Calculated properties

InAl2GaP2Sb2 (space group P1) by PBEsol -> bulk modulus 64 GPa
TaNbPd (space group P4/nmm, tetragonal) by PBEsol -> bulk modulus 209 GPa